{"formula": "AlMn₂", "sg": "I4/mcm", "xc": "PET-OMat-S (machine-learned potential)", "remark": "not the ground state", "elastic modulus C11 [GPa]": 68.23, "elastic modulus C12 [GPa]": 79.76, "elastic modulus C13 [GPa]": 3.98, "elastic modulus C33 [GPa]": 162.6, "elastic modulus C44 [GPa]": -42.42}
{"formula": "HgMgF₄", "sg": "P4/mmm", "xc": "BLYP", "remark": "doubtful: the cell is unstable against strain in DFT", "elastic modulus C11 [GPa]": 129.8, "elastic modulus C12 [GPa]": 105.9, "elastic modulus C13 [GPa]": 65.68, "elastic modulus C33 [GPa]": 212.8, "elastic modulus C44 [GPa]": -41.81}
{"formula": "SnCu₂AgAu₂", "sg": "P-4m2", "xc": "PET-OMat-S (machine-learned potential)", "elastic modulus C11 [GPa]": 72.16, "elastic modulus C12 [GPa]": 84.33, "elastic modulus C13 [GPa]": 79.10, "elastic modulus C33 [GPa]": 114.9, "elastic modulus C44 [GPa]": 17.71}
{"formula": "Ag₂SrTe₂", "sg": "P-3m1", "xc": "optB88-vdW", "remark": "doubtful: the cell is unstable against strain in DFT", "elastic modulus C11 [GPa]": 62.32, "elastic modulus C12 [GPa]": 41.35, "elastic modulus C13 [GPa]": 33.37, "elastic modulus C33 [GPa]": 65.79, "elastic modulus C44 [GPa]": -8.53}
{"formula": "TaAuF₆", "sg": "P4₂/mcm", "xc": "SevenNet-0 (machine-learned potential)", "remark": "doubtful: the cell is unstable against strain in DFT", "elastic modulus C11 [GPa]": 68.70, "elastic modulus C12 [GPa]": 52.65, "elastic modulus C13 [GPa]": 40.25, "elastic modulus C33 [GPa]": 57.47, "elastic modulus C44 [GPa]": -7.49}
{"formula": "K2ScCl5", "sg": "P4/mmm", "xc": "PET-OMat-S (machine-learned potential)", "elastic modulus C11 [GPa]": 22.51, "elastic modulus C12 [GPa]": 2.91, "elastic modulus C13 [GPa]": 3.59, "elastic modulus C33 [GPa]": 54.96, "elastic modulus C44 [GPa]": -3.32}
{"formula": "AuAg₃Te₂", "sg": "R32", "xc": "PET-OMat-S (machine-learned potential)", "elastic modulus C11 [GPa]": 62.78, "elastic modulus C12 [GPa]": 44.06, "elastic modulus C13 [GPa]": 17.72, "elastic modulus C33 [GPa]": 46.63, "elastic modulus C44 [GPa]": 0.43}
{"formula": "MoGeSi", "sg": "P-62m", "xc": "PET-OMat-S (machine-learned potential)", "remark": "doubtful: the cell is unstable against strain in DFT", "elastic modulus C11 [GPa]": 200.5, "elastic modulus C12 [GPa]": 187.2, "elastic modulus C13 [GPa]": 90.96, "elastic modulus C33 [GPa]": 220.0, "elastic modulus C44 [GPa]": -144.0}
{"formula": "Al₃Ga₃N₂Sb₄", "sg": "P3m1", "xc": "PET-MAD-S 1.6 (machine-learned potential)", "remark": "doubtful: the cell is unstable against strain in DFT", "elastic modulus C11 [GPa]": -485.1, "elastic modulus C12 [GPa]": 611.5, "elastic modulus C13 [GPa]": 41.75, "elastic modulus C33 [GPa]": 138.2, "elastic modulus C44 [GPa]": 10.67}
{"formula": "BiZnAsSe", "sg": "R3m", "xc": "PBEsol", "remark": "doubtful: the cell is unstable against strain in DFT", "elastic modulus C11 [GPa]": 74.38, "elastic modulus C12 [GPa]": 30.40, "elastic modulus C13 [GPa]": 18.81, "elastic modulus C33 [GPa]": 45.01, "elastic modulus C44 [GPa]": -10.35}
{"formula": "CuGe4S2Se3", "sg": "R3m", "xc": "PET-OMAD-S (machine-learned potential)", "elastic modulus C11 [GPa]": 63.10, "elastic modulus C12 [GPa]": 73.89, "elastic modulus C13 [GPa]": 30.07, "elastic modulus C33 [GPa]": 42.25, "elastic modulus C44 [GPa]": -32.58}
{"formula": "CuAu₂Si", "sg": "P4/mmm", "xc": "MACE-MPA-0 (machine-learned potential)", "elastic modulus C11 [GPa]": 125.9, "elastic modulus C12 [GPa]": 112.7, "elastic modulus C13 [GPa]": 100.0, "elastic modulus C33 [GPa]": 203.8, "elastic modulus C44 [GPa]": -8.21}
{"formula": "AgPd₂Hf", "sg": "P4/mmm", "xc": "PET-OMat-S (machine-learned potential)", "elastic modulus C11 [GPa]": 204.0, "elastic modulus C12 [GPa]": 97.77, "elastic modulus C13 [GPa]": 140.8, "elastic modulus C33 [GPa]": 166.5, "elastic modulus C44 [GPa]": 68.96}
{"formula": "AgPdZr₄", "sg": "I422", "xc": "EAM (force field)", "elastic modulus C11 [GPa]": 119.5, "elastic modulus C12 [GPa]": 144.1, "elastic modulus C13 [GPa]": 106.1, "elastic modulus C33 [GPa]": 165.3, "elastic modulus C44 [GPa]": 32.43}
{"formula": "Fr2CsScF6", "sg": "I4/m", "xc": "PBEsol", "remark": "doubtful: the cell is unstable against strain in DFT", "elastic modulus C11 [GPa]": 42.20, "elastic modulus C12 [GPa]": 26.11, "elastic modulus C13 [GPa]": 22.13, "elastic modulus C33 [GPa]": 63.40, "elastic modulus C44 [GPa]": -17.51}
{"formula": "Au₂Pd₃Mg", "sg": "P-3m1", "xc": "EAM (force field)", "elastic modulus C11 [GPa]": 225.1, "elastic modulus C12 [GPa]": 131.2, "elastic modulus C13 [GPa]": 100.3, "elastic modulus C33 [GPa]": 212.7, "elastic modulus C44 [GPa]": 19.86}